r²SCAN + spin-orbit coupling run on Fe5Ga [Cmmm] finished: Ga orbital magnetic moment (spin quantization axis along a) = -0.002 Bohr magnetons, m_orb(Ga) for M ∥ b = -0.002 Bohr magnetons
r²SCAN + spin-orbit coupling run on PdIr2Co [R-3m] finished: orbital moment μ_L of Ir for spins parallel to the c axis = 0.022 Bohr magnetons, Co orbital magnetic moment (spin quantization axis along a) = 0.064 Bohr magnetons, Ir orbital magnetic moment (spin quantization axis along a) = 0.065 Bohr magnetons
r²SCAN + spin-orbit coupling run on CoLi8O6 [P63cm] finished: orbital moment μ_L of Co for spins parallel to the c axis = 0.037 Bohr magnetons, Co orbital magnetic moment (spin quantization axis along a) = 0.038 Bohr magnetons
r²SCAN + spin-orbit coupling run on CoPt5Sb [P4/mmm] finished: Co orbital magnetic moment (spin quantization axis along a) = 0.064 Bohr magnetons, orbital moment μ_L of Co for spins parallel to the c axis = 0.053 Bohr magnetons
r²SCAN + spin-orbit coupling run on TcZrBa2O6 [Fm-3m] finished: orbital moment μ_L of Tc for spins parallel to the c axis = -0.041 Bohr magnetons, orbital moment μ_L of O for spins parallel to the c axis = 0.002 Bohr magnetons, Tc orbital magnetic moment (spin quantization axis along a) = -0.039 Bohr magnetons, O orbital magnetic moment (spin quantization axis along a) = 0.002 Bohr magnetons
r²SCAN + spin-orbit coupling run on Pd8Fe2V [C2/m] finished: orbital moment μ_L of V for spins parallel to [0.60 0 1] = 0.017 Bohr magnetons, orbital moment μ_L of Fe for spins parallel to [0.60 0 1] = 0.060 Bohr magnetons, m_orb(V) for M ∥ b = 0.007 Bohr magnetons, m_orb(Fe) for M ∥ b = 0.059 Bohr magnetons
r²SCAN + spin-orbit coupling run on Pt3Co2 [I4/mmm] finished: orbital moment μ_L of Co for spins parallel to the c axis = 0.099 Bohr magnetons, Co orbital magnetic moment (spin quantization axis along a) = 0.057 Bohr magnetons
r²SCAN + spin-orbit coupling run on IrNi5 [P-62m] finished: orbital moment μ_L of Ir for spins parallel to the c axis = 0.103 Bohr magnetons, Ir orbital magnetic moment (spin quantization axis along a) = 0.145 Bohr magnetons
r²SCAN + spin-orbit coupling run on SnGaPd4Mn2 [R-3m] finished: orbital moment μ_L of Mn for spins parallel to the c axis = 0.014 Bohr magnetons, Mn orbital magnetic moment (spin quantization axis along a) = 0.015 Bohr magnetons
r²SCAN + spin-orbit coupling run on CoFe6Mn [R-3m] finished: orbital moment μ_L of Mn for spins parallel to the c axis = -0.003 Bohr magnetons, Mn orbital magnetic moment (spin quantization axis along a) = -0.001 Bohr magnetons
r²SCAN + spin-orbit coupling run on Pd14MnHf [P4/mmm] finished: orbital moment μ_L of Mn for spins parallel to the c axis = 0.014 Bohr magnetons, Mn orbital magnetic moment (spin quantization axis along a) = 0.016 Bohr magnetons
r²SCAN + spin-orbit coupling run on SnRuCoHf [F-43m] finished: Ru orbital magnetic moment (spin quantization axis along a) = 0.007 Bohr magnetons
r²SCAN + spin-orbit coupling run on GaMnCu2Te4 [I-42m] finished: orbital moment μ_L of Mn for spins parallel to the c axis = 0.041 Bohr magnetons, orbital moment μ_L of Te for spins parallel to the c axis = 0.018 Bohr magnetons, Mn orbital magnetic moment (spin quantization axis along a) = 0.034 Bohr magnetons, Te orbital magnetic moment (spin quantization axis along a) = 0.020 Bohr magnetons
r²SCAN + spin-orbit coupling run on CrFe4Pd15 [P4/mmm] finished: orbital moment μ_L of Cr for spins parallel to the c axis = 0.012 Bohr magnetons, Cr orbital magnetic moment (spin quantization axis along a) = 0.021 Bohr magnetons
r²SCAN + spin-orbit coupling run on MgMn3Ru3As4 [P-6m2] finished: orbital moment μ_L of Mn for spins parallel to the c axis = 0.025 Bohr magnetons, orbital moment μ_L of Ru for spins parallel to the c axis = 0.016 Bohr magnetons, Mn orbital magnetic moment (spin quantization axis along a) = 0.020 Bohr magnetons, Ru orbital magnetic moment (spin quantization axis along a) = 0.013 Bohr magnetons
r²SCAN + spin-orbit coupling run on Pt3Pd4Ni2 [C2/m] finished: m_orb(Ni) for M ∥ b = 0.043 Bohr magnetons, orbital moment μ_L of Ni for spins parallel to [0.73 0 1] = 0.040 Bohr magnetons
r²SCAN + spin-orbit coupling run on MnRb2F5 [P4/mmm] finished: Mn orbital magnetic moment (spin quantization axis along a) = -0.003 Bohr magnetons
r²SCAN + spin-orbit coupling run on AgMnZr6 [I4/mmm] finished: orbital moment μ_L of Mn for spins parallel to the c axis = 0.004 Bohr magnetons, Mn orbital magnetic moment (spin quantization axis along [1 −1 0]) = -0.010 Bohr magnetons
r²SCAN + spin-orbit coupling run on manganese phosphorus triselenide (MnPSe3) [R-3] finished: orbital moment μ_L of Mn for spins parallel to the c axis = 0.010 Bohr magnetons, Mn orbital magnetic moment (spin quantization axis along a) = 0.015 Bohr magnetons
r²SCAN + spin-orbit coupling run on FrFeS2O8 [P-3] finished: orbital moment μ_L of Fe for spins parallel to [1 0.02 0.02] = 0.015 Bohr magnetons, orbital moment μ_L of Fe for spins parallel to [0.47 1 0.12] = 0.015 Bohr magnetons
r²SCAN + spin-orbit coupling run on CrTeBr [P3m1] finished: orbital moment μ_L of Cr for spins parallel to the c axis = 0.017 Bohr magnetons, orbital moment μ_L of Te for spins parallel to the c axis = 0.025 Bohr magnetons, Cr orbital magnetic moment (spin quantization axis along a) = 0.017 Bohr magnetons, Te orbital magnetic moment (spin quantization axis along a) = 0.031 Bohr magnetons
r²SCAN + spin-orbit coupling run on CoMnSrP2 [I-4m2] finished: orbital moment μ_L of Sr for spins parallel to the c axis = -0.003 Bohr magnetons, orbital moment μ_L of Mn for spins parallel to the c axis = 0.007 Bohr magnetons, Sr orbital magnetic moment (spin quantization axis along a) = -0.002 Bohr magnetons, Mn orbital magnetic moment (spin quantization axis along a) = 0.016 Bohr magnetons
r²SCAN + spin-orbit coupling run on Rh2FeSi [I4/mmm] finished: orbital moment μ_L of Rh for spins parallel to the c axis = 0.025 Bohr magnetons, orbital moment μ_L of Fe for spins parallel to the c axis = 0.057 Bohr magnetons, Rh orbital magnetic moment (spin quantization axis along a) = 0.022 Bohr magnetons, Fe orbital magnetic moment (spin quantization axis along a) = 0.054 Bohr magnetons
r²SCAN + spin-orbit coupling run on VCsP2S7 [C2] finished: orbital moment μ_L of V for spins parallel to [0.69 0 1] = -0.031 Bohr magnetons
r²SCAN + spin-orbit coupling run on Zr2CoIr2CuAl2 [P-4m2] finished: orbital moment μ_L of Co for spins parallel to the c axis = 0.037 Bohr magnetons, Co orbital magnetic moment (spin quantization axis along [110]) = 0.038 Bohr magnetons
r²SCAN + spin-orbit coupling run on Co2ZnAl [P4/mmm] finished: Co orbital magnetic moment (spin quantization axis along [1 −1 0]) = 0.077 Bohr magnetons
r²SCAN + spin-orbit coupling run on AuPtPdNi [P4mm] finished: orbital moment μ_L of Ni for spins parallel to the c axis = 0.059 Bohr magnetons, orbital moment μ_L of Pd for spins parallel to the c axis = 0.024 Bohr magnetons, orbital moment μ_L of Pt for spins parallel to the c axis = 0.087 Bohr magnetons, Ni orbital magnetic moment (spin quantization axis along a) = 0.028 Bohr magnetons, Pd orbital magnetic moment (spin quantization axis along a) = 0.027 Bohr magnetons, Pt orbital magnetic moment (spin quantization axis along a) = 0.105 Bohr magnetons
r²SCAN + spin-orbit coupling run on HfCo2Cu [P4/mmm] finished: orbital moment μ_L of Hf for spins parallel to the c axis = -0.014 Bohr magnetons, Hf orbital magnetic moment (spin quantization axis along a) = -0.016 Bohr magnetons
r²SCAN + spin-orbit coupling run on CrGa2La3O9 [P-3m1] finished: orbital moment μ_L of Cr for spins parallel to [0.02 0.03 1] = -0.022 Bohr magnetons
r²SCAN + spin-orbit coupling run on NiCoP [F-43m] finished: orbital moment μ_L of Co for spins parallel to the c axis = 0.024 Bohr magnetons, Co orbital magnetic moment (spin quantization axis along a) = 0.027 Bohr magnetons
r²SCAN + spin-orbit coupling run on Ru2MgBa3O9 [P-3m1] finished: orbital moment μ_L of Ru for spins parallel to the c axis = -0.015 Bohr magnetons, Ru orbital magnetic moment (spin quantization axis along a) = -0.013 Bohr magnetons
r²SCAN + spin-orbit coupling run on FeLaB [P4/nmm] finished: orbital moment μ_L of La for spins parallel to the c axis = -0.007 Bohr magnetons, La orbital magnetic moment (spin quantization axis along a) = -0.009 Bohr magnetons